Q: What does PET-OMAD-S+D3(BJ) (machine-learned potential) give for BeCd6Te7 in R3?
A: The bulk modulus is 47 GPa.

Q: What does PET-MAD-S 1.6 (machine-learned potential) give for Ti2SiN in R-3m?
A: The bulk modulus is 160 GPa.

Task: estimate the DFT (PBEsol) result for B3AlSb3As in Pmm2.
Answer: bulk modulus 93 GPa

Q: What does DFT (PBEsol) give for Sc2AsSe in Pmmn?
A: The bulk modulus is 90 GPa.

Q: What does PET-OMat-S (machine-learned potential) give for Sc4BiSe3 in Pmmm?
A: The bulk modulus is 72 GPa.

Task: estimate the r2SCAN meta-GGA result for BePbN2 in I-42d.
Answer: bulk modulus 145 GPa

Task: estimate the PET-OMat-S (machine-learned potential) result for Co3Ni3Ge2Si2 in Cm.
Answer: bulk modulus 182 GPa

Q: What does PET-OMat-S (machine-learned potential) give for Ti2MoAl3 in Cmmm?
A: The bulk modulus is 130 GPa.